First-principles data

When a neutral Ba vacancy (VBa) in barium gold indium germanide (Ba₂AuIn₄Ge₃) in No. 115 (cell size N_atoms = 30) is calculated with HSE06, the DOS near EF (about ±0.4 eV) is 0.337 states/eV per atom.
When lithium nickel copper oxide (Li₂NiCuO₄) in No. 10 is calculated with PBEsol, the DOS near EF (about ±0.4 eV) is 0.188 states/eV per atom.
When a neutral Bi vacancy (site 2 of 2) in ZrPd12Bi3 in P4/mmm (32-atom cell) is calculated with HSE06, the DOS near EF (about ±0.4 eV) is 0.327 states/eV per atom.
When a neutral Xe interstitial in PdZn2F6 in P-31m (27-atom cell) is calculated with r2SCAN+SOC (remark: doubtful: a missing or small moment may come from starting with too little spin, or none), the DOS near EF (about ±0.4 eV) is 0.148 states/eV per atom.
When a neutral Ge vacancy (VGe) (site 3 of 4) in Sn₃Ge₄Si₅ in No. 8 (cell size N_atoms = 24) is calculated with PBEsol, the DOS near EF (about ±0.4 eV) is 0.208 states/eV per atom.
We ran r2SCAN on a neutral Zr vacancy (VZr) (11-fold site) in zirconium germanide (Zr₂Ge) in No. 157 (cell size N_atoms = 27) and found that its DOS near EF (about ±0.4 eV) is 0.730 states/eV per atom.
When a neutral vanadium vacancy (Vac_V) in hafnium niobium vanadium carbide (Hf₂Nb₂VC₅) in No. 166 (cell size N_atoms = 40) is calculated with HSE12s, the DOS near EF (about ±0.4 eV) is 0.212 states/eV per atom.
When Y₄SiSb₂ in No. 122 is calculated with HSEsol, the DOS near EF (about ±0.4 eV) is 0.692 states/eV per atom.